First-principles data

Compound & Space group & System & experiment & Theory & Remark & Result \\
\hline
NaGeBiTe3 & P3m1, No. 156 & (11-20) facet, 6.5 Å slab & - & DFT-PBEsol & - & EA 4.06 eV \\
Ba3ScTi2O9 & P-3m1 & Zr substituting for Ti, 1 in 4 & - & DFT-r2SCAN & - & DOS within ~0.4 eV of EF 0.480 states/eV per atom; DOS spin polarization near EF -40.80 %; total spin magnetic moment of the cell 1.957 μ_B; largest local magnetic moment (spin contribution) 0.236 μ_B \\
V4MoMn5 & P4/mmm & - & - & DFT-PBEsol & - & c33 480.9 GPa; c44 95.08 GPa; Poisson's ratio (Voigt–Reuss–Hill average) 0.309; polycrystalline P-wave velocity 7.230 km s⁻¹; polycrystalline transverse sound velocity 3.803 km s⁻¹; elastic-constant Debye temperature TD 557.5 K \\
Co2Al3Si & Fd-3m & - & - & mBEEF & - & DOS within ~0.4 eV of EF 0.326 states/eV per atom \\
NbW2MoCo8 & P-4m2, No. 115 & V_{Co}^{×} (site 2 of 2), vs. pure elements, 24 atoms/cell & - & DFT-r2SCAN & - & energy of formation 1.80 eV \\
CaNiIn2 & Cmcm, No. 63 & - & - & MACE-MPA-0 (machine-learned potential) & - & E_form -0.38 eV atom⁻¹ \\
Cu5Sb & - & (010) film, about 8 Å thick & - & DFT-HSE06 & - & WF 4.37 eV \\
SrO & P63/mmc, No. 194 & (10-11) facet, 9.0 Å slab & SrO (Fm-3m): electron affinity 1 eV & rMS-RPBEl & - & EA 2.03 eV \\
Ti3MoC4 & C2/m & - & - & DFT-PBEsol & - & volume 9.9 Å³ per atom \\
Hf3ZrCN2 & R3m, No. 160 & (11-20) facet, 6.4 Å slab & - & DFT-r2SCAN & - & DOS within ~0.2 eV of EF 0.533 states/eV per atom \\
RhIr2Te6 & C2/m, No. 12 & - & - & DFT-HSE06 & doubtful: it includes the strain energy of another functional's geometry & E_form -0.49 eV atom⁻¹ \\
PuOs2Si2 & I4/mmm, No. 139 & (100) facet, 4.1 Å slab & - & DFT-PBEsol & doubtful: the result may have an error that comes from the set-up or the analysis & largest local magnetic moment (spin contribution) 4.583 μ_B \\
K3BAs2 & C2/c, No. 15 & - & - & HISS & - & calculated Eg 2.19 eV \\
Rh2Pt & Pnma, No. 62 & V_{Pt}^{×}, 24-site supercell & - & BEEF-vdW & - & DOS within ~0.4 eV of EF 1.601 states/eV per atom \\
NaSr3PbB3N6 & R-3m, No. 166 & - & - & PET-OMAD-S (machine-learned potential) & - & elastic-constant Debye temperature TD 407.4 K \\
Zr4CuAs & P4/mcc, No. 124 & Pd_{Cu}, sublattice concentration 1/4 & - & GAM & doubtful: it includes the strain energy of another functional's geometry & substitution energy -0.84 eV \\